Q: What does r²SCAN+U give for Cs2NaCeCl6 (Fm-3m, cubic)?
A: The other spins edge below the valence band top is 2.26 eV and the other spins edge above the conduction band bottom is 0.85 eV.

Q: What does r²SCAN give for Ba2TcF8 (C2/m, monoclinic)?
A: The other spins edge below the valence band top is 1.63 eV and the other spins edge above the conduction band bottom is 1.14 eV.

Task: estimate the r²SCAN+U+rVV10 result for CsSn2VBr8 (P-1, triclinic).
Answer: other spins edge below the valence band top 0.05 eV and other spins edge above the conduction band bottom 1.28 eV

Q: What does r²SCAN give for pyrochlore Yb2Ti2O7?
A: The other spins edge below the valence band top is 0.22 eV and the other spins edge above the conduction band bottom is 2.29 eV.

Task: estimate the r²SCAN result for PdSiF6 (R-3, rhombohedral).
Answer: other spins edge below the valence band top 0.07 eV and other spins edge above the conduction band bottom 3.36 eV

Q: What does r²SCAN+rVV10 give for CeEuAgTe3 (Cmcm)?
A: The other spins edge below the valence band top is 0.79 eV and the other spins edge above the conduction band bottom is 0.22 eV.

Task: estimate the r²SCAN+U+rVV10 result for CaCo2Mn4O12 (P1, triclinic).
Answer: other spins edge below the valence band top 0.45 eV and other spins edge above the conduction band bottom 0.53 eV

Task: estimate the r²SCAN result for Cs3Eu(AsO4)2 (P21/m).
Answer: other spins edge below the valence band top 0.26 eV and other spins edge above the conduction band bottom 3.84 eV

Q: What does r²SCAN+U give for NaCe2Br6 (P-31m, trigonal)?
A: The other spins edge below the valence band top is 4.08 eV and the other spins edge above the conduction band bottom is 0.47 eV.

Q: What does r²SCAN+rVV10 give for C6H16Cu2F4N2O6P2 (P21/c, monoclinic)?
A: The other spins edge below the valence band top is 0.13 eV and the other spins edge above the conduction band bottom is 3.11 eV.

Task: estimate the r²SCAN+U result for Ca2NiSbO6 (P-1, triclinic).
Answer: other spins edge below the valence band top 0.38 eV and other spins edge above the conduction band bottom 1.42 eV

Q: What does r²SCAN+U give for CaCrF6 (R-3)?
A: The other spins edge below the valence band top is 1.61 eV and the other spins edge above the conduction band bottom is 1.54 eV.

Q: What does r²SCAN+U give for NiCo2Mn3(PO4)6 (P1, triclinic)?
A: The other spins edge below the valence band top is 0.02 eV and the other spins edge above the conduction band bottom is 0.99 eV.

Q: What does r²SCAN+U give for Cu2Fe3Nb(PO4)6 (P1, triclinic)?
A: The other spins edge below the valence band top is 0.06 eV and the other spins edge above the conduction band bottom is 0.43 eV.

Task: estimate the r²SCAN+U result for Cs2KCeF6 (Fm-3m).
Answer: other spins edge below the valence band top 4.76 eV and other spins edge above the conduction band bottom 0.02 eV

Task: estimate the r²SCAN+U result for Ca2CuF6 (P42/mnm, tetragonal).
Answer: other spins edge below the valence band top 0.54 eV and other spins edge above the conduction band bottom 2.87 eV